Simulation summary

Compound  Case  Method  Remark  Result
amorphous In-Zn mixed oxide with a molar In-to-Zn ratio of 1:5  O atom (bonded to 4 Zn; 3.06 Å from the defect) at an O vacancy holding one H (charge +1; as H on metal; the missing O was bonded to 1 In and 3 Zn; nearest metals In at 2.0 Å, Zn at 2.1 Å, Zn at 2.3 Å, Zn at 3.1 Å and Zn at 3.2 Å)  LAK on r²SCAN geometries  such values missed their lab check; a learned potential made the glass  quadrupole coupling C_Q of ¹⁷O 1.66 MHz
In-Ga-Zn oxide (amorphous, 2:3:1 metal atomic ratio)  O atom (bonded to 2 Ga and 1 Zn at 1.84 to 1.94 Å), defect-free, quenched sample 3  LAK on r²SCAN geometries  such values missed their lab check; a learned potential made the glass  quadrupole coupling C_Q of ¹⁷O 4.12 MHz
In-Ga-Zn oxide (amorphous, 2:1:2 metal atomic ratio)  O atom (neighbours In at 2.06 Å (which has 4 O), In at 2.10 Å (6 O), In at 2.23 Å (5 O); 2.81 Å from the defect) at interstitial H (charge -1; as H on metal; nearest metals Zn at 1.6 Å, In at 1.9 Å, Ga at 3.4 Å, Zn at 3.5 Å and Zn at 3.5 Å)  r2SCAN meta-GGA  such values missed their lab check; a learned potential made the glass; usually not the lowest form at this charge  quadrupole coupling C_Q of ¹⁷O 2.71 MHz; field-gradient asymmetry η 0.16
amorphous In-Zn mixed oxide with a molar In-to-Zn ratio of 2:1  O atom (bonded to 3 In and 1 Zn; 2.66 Å from the defect) at interstitial H (charge +1; as a hydroxyl; nearest metals Zn at 2.3 Å, In at 2.6 Å, In at 2.7 Å, In at 2.7 Å and In at 2.8 Å)  LAK on r²SCAN geometries  such values missed their lab check; a learned potential made the glass; the structure isn't a minimum in HSE06  quadrupole coupling C_Q of ¹⁷O 1.94 MHz
In-Ga-Zn oxide (amorphous, 1:1:4 metal atomic ratio)  O atom (bonded to 1 Ga and 3 Zn; 3.88 Å from the defect) at interstitial H (charge -1; as a hydroxyl; nearest metals Zn at 2.5 Å, Zn at 2.5 Å, Zn at 2.5 Å, Zn at 2.8 Å and Ga at 3.2 Å)  HSE06 on r²SCAN geometries  such values missed their lab check; a learned potential made the glass; it may ionize in a larger cell; metals trap two of the electrons, and in HSE06 such forms are almost never as stable as charge +1  quadrupole coupling C_Q of ¹⁷O 2.48 MHz
glassy InGaZnO4  O atom (bonded to 1 In, 1 Ga and 1 Zn; 3.07 Å from the defect) at an O vacancy with one H 2.7 Å away (charge -1; as H on metal; the missing O was bonded to 1 In and 3 Zn; the metals nearest to the vacant site are In at 1.4 Å, Zn at 2.2 Å, Zn at 2.4 Å, Zn at 3.0 Å and In at 3.2 Å)  r2SCAN meta-GGA  such values missed their lab check; a learned potential made the glass; metals trap two of the electrons, and in HSE06 such forms are almost never as stable as charge +1; includes a lasting rearrangement of the glass  quadrupole coupling C_Q of ¹⁷O 6.01 MHz; field-gradient asymmetry η 0.31
glassy Ga2O3  O atom (bonded to 3 Ga at 1.80 to 1.95 Å), defect-free, quenched sample 7  r²SCAN with semicore states  such values missed their lab check; a learned potential made the glass; the sign means little, as η is near 1  quadrupole coupling C_Q of ¹⁷O 4.81 MHz
In-Ga-Zn oxide (amorphous, 3:2:1 metal atomic ratio)  O atom (bonded to 1 In and 2 Ga; 2.74 Å from the defect) at an O vacancy holding one H (charge +1; as H on metal; the missing O was bonded to 2 In and 2 Ga; nearest metals Ga at 1.8 Å, Ga at 2.1 Å, In at 2.5 Å, In at 2.6 Å and In at 3.6 Å)  r2SCAN meta-GGA  such values missed their lab check; a learned potential made the glass  quadrupole coupling C_Q of ¹⁷O 5.08 MHz; field-gradient asymmetry η 0.34
amorphous In-Zn mixed oxide with a molar In-to-Zn ratio of 5:1  O atom (bonded to 3 In at 2.06 to 2.17 Å), defect-free, quenched sample 5  r²SCAN with semicore states  such values missed their lab check; a learned potential made the glass  quadrupole coupling C_Q of ¹⁷O 5.29 MHz
amorphous Ga-Zn mixed oxide with a molar Ga-to-Zn ratio of 1:1  O atom (bonded to 2 Ga and 1 Zn; 4.00 Å from the defect) at interstitial H (charge +1; as a hydroxyl; nearest metals Ga at 2.4 Å, Zn at 2.7 Å, Ga at 2.8 Å, Zn at 2.8 Å and Ga at 3.4 Å)  r2SCAN meta-GGA  such values missed their lab check; a learned potential made the glass  quadrupole coupling C_Q of ¹⁷O 5.53 MHz; field-gradient asymmetry η 0.37
glassy In2O3  O atom (bonded to 4 In; 3.00 Å from the defect) at interstitial H (charge +1; as a hydroxyl; nearest metals In at 2.4 Å, In at 2.7 Å, In at 2.8 Å, In at 2.9 Å and In at 3.7 Å)  r2SCAN meta-GGA  such values missed their lab check; a learned potential made the glass  quadrupole coupling C_Q of ¹⁷O 2.47 MHz; field-gradient asymmetry η 0.39
amorphous Ga-Zn mixed oxide with a molar Ga-to-Zn ratio of 1:2  O atom (bonded to 2 Ga and 1 Zn; 3.09 Å from the defect) at an O vacancy with one H 2.8 Å away (charge -1; as H on metal; the missing O was bonded to 3 Ga; the metals nearest to the vacant site are Ga at 1.5 Å, Ga at 1.6 Å, Ga at 2.5 Å, Zn at 3.3 Å and Zn at 3.7 Å)  LAK on r²SCAN geometries  such values missed their lab check; a learned potential made the glass; metals trap two of the electrons, and in HSE06 such forms are almost never as stable as charge +1; the sign means little, as η is near 1  quadrupole coupling C_Q of ¹⁷O 4.39 MHz